Calculated properties

CH<sub>2</sub>CHC(O)CHCHCHCH* + O* -> CH<sub>2</sub>CHC(O)CHCHCHC* + OH* on Ni (111) by rev-vdW-DF2 (remark: this method missed its lab check; close to its periodic image, so may depend on the cell's size) => activation energy E<sub>a</sub> (reference: reactants adsorbed separately) 1.28 eV
acac(ads) + CH<sub>3</sub>CH<sub>2</sub>OH(ads) → Hacac(ads) + CH<sub>3</sub>CH<sub>2</sub>O(ads) on Rh(111), Hacac: acetylacetone (enol), acac: acetylacetonate by rev-vdW-DF2 (remark: this method missed its lab check; a lower minimum lies just before the saddle) => activation energy E<sub>a</sub> (reference: reactants adsorbed separately) 0.11 eV
W(CO)<sub>6</sub>* + O* -> W(CO)<sub>5</sub>* + CO<sub>2</sub>* on W (110) by rev-vdW-DF2 (remark: this method missed its lab check; a lower minimum lies just before the saddle; DFT didn't follow the whole path) => activation energy E<sub>a</sub> (reference: reactants adsorbed separately) 0.05 eV
surface step NH<sub>3</sub>* + Cl* → NH<sub>2</sub>* + HCl* on γ-TiAl(110) terminated by Al by RPBE//rev-vdW-DF2 (remark: a lower minimum lies just before the saddle) => activation energy E<sub>a</sub> (reference: reactants adsorbed separately) 1.46 eV
CH<sub>3</sub>C(CH)CC(CH)CH<sub>3</sub>* + O* -> CH<sub>3</sub>C(C)CC(CH)CH<sub>3</sub>* + OH* on Ru (10-11) by r2SCAN+rVV10//rev-vdW-DF2 (remark: the same calculation in rev-vdW-DF2 missed its lab check; close to its periodic image, so may depend on the cell's size) => activation energy E<sub>a</sub> (reference: reactants adsorbed separately) 1.42 eV
the reaction MoH2* + H* → MoH* + H2* on Mo/N-terminated β-Mo2N(001) by r2SCAN+rVV10//rev-vdW-DF2 (remark: the same calculation in rev-vdW-DF2 missed its lab check) => activation energy E<sub>a</sub> (reference: reactants adsorbed separately) 0.96 eV
reaction Mo(PhMe)2* + O* → Mo(PhMe)* + cyclo[C(CH3)(O)CHCHCHCHCH]* on Mo(110) by optB88-vdW//rev-vdW-DF2 (remark: the same calculation in rev-vdW-DF2 missed its lab check; the path may rise further; only an estimate, as no saddle converged) => activation energy E<sub>a</sub> (reference: reactants adsorbed separately) 1.24 eV
reaction Ni(Me-amd)* + H* → Ni* + HMe-amd* on Ni-terminated δ-Ni2Si(100) (axes b < a < c), HMe-amd: N,N'-dimethylacetamidine, Me-amd: N,N'-dimethylacetamidinate by RPBE//rev-vdW-DF2 (remark: the saddle is only one stage's, and another may be higher; DFT didn't follow the whole path) => activation energy E<sub>a</sub> (reference: reactants adsorbed separately) 0.72 eV
reaction Ir(Me-amd)* + O* → Ir* + CH3NC(CH3)(O)NCH3* on Ir(111), Me-amd: N,N'-dimethylacetamidinate by RPBE//rev-vdW-DF2 (remark: the saddle is only one stage's, and another may be higher; DFT didn't follow the whole path) => activation energy E<sub>a</sub> (reference: reactants adsorbed separately) 2.36 eV
surface reaction AlH(CH<sub>3</sub>)<sub>2</sub>(ads) + TaF<sub>5</sub>(ads) → AlH(CH<sub>3</sub>)<sub>2</sub>F(ads) + TaF<sub>4</sub>(ads) on Al-terminated Al<sub>3</sub>Ta(110) by rev-vdW-DF2 (remark: this method missed its lab check) => activation energy E<sub>a</sub> (reference: reactants adsorbed separately) 0.65 eV
the reaction AlH3I* + TiI3* → TiHI3* + AlH2I* on Al-terminated Al3Ti(110) by r2SCAN+rVV10//rev-vdW-DF2 (remark: the same calculation in rev-vdW-DF2 missed its lab check; may include the slab's own magnetism) => activation energy E<sub>a</sub> (reference: reactants adsorbed separately) 0.27 eV
reaction CoCl2* + Si* → CoCl* + SiCl* on Co/Si-terminated CoSi(100) by RPBE//rev-vdW-DF2 (remark: the saddle is only one stage's, and another may be higher; the barrier may be too low, as DFT didn't follow the whole path; DFT didn't follow the whole path; the top lies below the separated reactants or products) => activation energy E<sub>a</sub> (reference: reactants adsorbed separately) -0.08 eV